Formula, System, Method, Change in the anion's energy on relaxing from the neutral's geometry [eV]
gaseous VCl3(NHtBu), name: (tert-butylamido)trichlorovanadium, ωB97M-V//ωB97X-D3(BJ), -0.53